Y₂PtTe, (11-20)-oriented film, about 12 Å thick (on the ordered crystal's own axes), with Ir for the outermost Pt / r2SCAN / E_vac − EF 3.5 eV
CrPdP, (10-10)-oriented film, about 11 Å thick / HSE06 / E_vac − EF 4.4 eV